Calculated properties

tetragonal Sr2SnBi2 in P4/mbm was studied in r²SCAN+rVV10, where its DOS at the Fermi level (SOC included) equals 0.57 per eV per atom.